Simulation summary

Q: What does PET-OMat-S (machine-learned potential) give for the Ta-Ni-Pt compound Ta6Ni3Pt (Amm2, no. 38)?
A: The polycrystalline transverse sound velocity is 1.793 km/s and the θD^el is 240.2 K.

Task: estimate the DFT-PBEsol result for ordered Cd0.5Hg0.5Se0.5S0.5 (Cc, no. 9).
Answer: polycrystalline transverse sound velocity 1.541 km/s and θD^el 173.1 K

Q: What does DFT-PBEsol give for Ba3SiSe2S2O (Cm, no. 8)?
A: The polycrystalline transverse sound velocity is 1.933 km/s and the θD^el is 211.3 K.

Q: What does Stillinger-Weber (force field) give for ordered Cd0.25Hg0.25Zn0.5Te0.75Se0.25 (Cm, no. 8)?
A: The polycrystalline transverse sound velocity is 1.817 km/s and the θD^el is 196.0 K.